Calculations on monoclinic niobium dioxide (NbO2) in P2_1/c, no. 14 with r2SCAN yield a ρλ figure of merit along the worst transport axis of 182 ×10⁻¹⁶ Ω m².
Calculations on orthorhombic Ni3 Pt1 in Pnma, no. 62 with r2SCAN with spin–orbit coupling yield an orbital magnetic moment of platinum with spins along c of 0.074 μB and a Pt orbital moment for magnetization along the b axis of 0.068 μB.
Calculations on a native zinc interstitial in clinopyroxene zinc metasilicate (at the allowed chemical potentials that minimize its formation energy) with r2SCAN with HSE06 band edges (remark: further charges may be stable) yield a defect formation energy with E_F halfway between the VBM and CBM of 0.63 eV.
With r2SCAN, we obtain for orthorhombic Al3 Ni1 Ru2 in Cmmm, no. 65 a lowest plasmon energy of 21.12 eV and an energy width ΔE of the hyperbolic window of 0.00 eV.
With r2SCAN+U, we obtain for cubic Ba2 Fe1 O6 Pd1 in Fm-3m, no. 225 a volume magnetization μ_0M of 0.090 T and a spin polarization of the density of states at the Fermi level of -94 %.
With r2SCAN with spin–orbit coupling, we obtain for orthorhombic Co6 In1 Ti5 in Cmmm, no. 65 an orbital magnetic moment of indium with spins along c of 0.003 μB and a m_orb(In) for M ∥ a of 0.002 μB.
Calculations on tetragonal Co4 La1 in I4/mmm, no. 139 with r2SCAN with spin–orbit coupling yield a magnetocrystalline anisotropy K of 0.95 MJ/m³, a magnetic anisotropy energy (MAE) of 0.12 meV per magnetic atom, an anisotropy field B_a of 2.5 T, a magnetic hardness parameter κ of 1.14 and an upper bound on (BH)_max of 185 kJ/m³.
Calculations on triclinic C26H28O4 in P-1, no. 2 with r2SCAN+rVV10 shifted to the HSE06 gap yield an Abbe coefficient of 9.7.
Calculations on hydrogen at an interstitial site in monoclinic Al1 O9 V3 in C2/c, no. 15 with r2SCAN with HSE06 band edges yield a number of singly occupied orbitals in the -1 charge state of 2.
Calculations on Na3Mg2TcO6 in C2/m with r2SCAN shifted to the HSE06 gap yield a linear absorption coefficient (direct transitions, 589 nm) of 30 per μm.
Calculations on cubic Ga1 Pt1 Ti6 in Pm-3, no. 200 with r2SCAN yield a Curie-Weiss temperature θ_CW of 3.3 K.
With r2SCAN, we obtain for tetragonal Al9 La1 Pt2 in I4_1/amd, no. 141 a principal EFG component V_zz at the Pt site of 9.13 ×10²¹ V/m² and an asymmetry parameter η of the Pt EFG tensor of 0.23.
With r2SCAN with HSE06 band edges, we obtain for lanthanum substituting for barium in orthorhombic Ba1 F4 Ge1 O1 in Pbcm, no. 57 (at the allowed chemical potentials that minimize its formation energy) (remark: further charges may be stable) a defect formation energy with E_F halfway between the VBM and CBM of 0.74 eV.
Calculations on SmTl in P4/mmm with r2SCAN yield a hull distance of 0.0 meV per atom and a formation energy with SOC of -0.537 eV/atom.
With r2SCAN, we obtain for monoclinic Ag2 Ge1 Hg1 S4 in Pc, no. 7 an Ag root mean square displacement (1D RMSD) at 298 K of 0.193 angstrom, a Hg root mean square displacement (1D RMSD) at 298 K of 0.185 angstrom, a Ge root mean square displacement (1D RMSD) at 298 K of 0.108 angstrom and a S root mean square displacement (1D RMSD) at 298 K of 0.135 angstrom.
With r2SCAN with spin–orbit coupling, we obtain for monoclinic Ba1 S2 Sn1 in P2_1/c, no. 14 an intrinsic thermopower at 900 K with a scattering rate proportional to the density of states of -142 μV/K.
Calculations on the 197Au Mössbauer effect in tetragonal Au1 Ba2 Bi5 in I4mm, no. 107 with r2SCAN+rVV10 yield a QS(Au) of 1.95 mm/s, a principal EFG component V_zz at the Au site of 18.3 ×10²¹ V/m² and an asymmetry parameter η of the Au EFG tensor of 0.00.
With r2SCAN+rVV10, we obtain for NbAs(001) (I4_1md) on top of SrGeO3(10-1) (C2/c) (remark: this method failed a lab check: work of separation) an ideal work of separation of 0.56 J/m2.
Calculations on LiNbO3-type zinc metagermanate in R3c, no. 161 with r2SCAN (remark: signs depend on the cell's orientation) yield a frequency-doubling coefficient d33 of -0.22 pm/V.
Calculations on orthorhombic Al4 Au1 Ba2 Pd1 in Amm2, no. 38 with r2SCAN yield an Au NQCC (absolute value) of 270 MHz and a frequency of the uppermost Au NQR line of 142 MHz.
With r2SCAN, we obtain for the 193Ir Mössbauer spectrum of Ni2IrPt3 in Cmmm a QS(Ir) of 0.34 mm/s, a principal EFG component V_zz at the Ir site of 2.11 ×10²¹ V/m² and an asymmetry parameter η of the Ir EFG tensor of 0.55.
Calculations on sulfur substituting for nitrogen in tetragonal N2 Sr1 Ti1 in P4/nmm, no. 129 (2c site at fractional coordinates (0.25, 0.25, 0.68), growth optimized for forming this defect) with r2SCAN with HSE06 band edges (remark: further charges may be stable) yield a defect formation energy at the valence band maximum (q = +1) of 0.16 eV.
Calculations on the 189Os Mössbauer effect in orthorhombic Hf1 Os1 Si1 in Ima2, no. 46 with r2SCAN yield a site-averaged isomer shift δ_IS referenced to a ¹⁸⁹Ir source of 0.03 mm/s.
With r2SCAN with spin–orbit coupling, we obtain for triclinic As10 Fe4 O22 Pb1 in P-1, no. 2 a magnetocrystalline anisotropy K of 0.12 MJ/m³ and a magnetic anisotropy energy (MAE) of 0.099 meV per magnetic atom.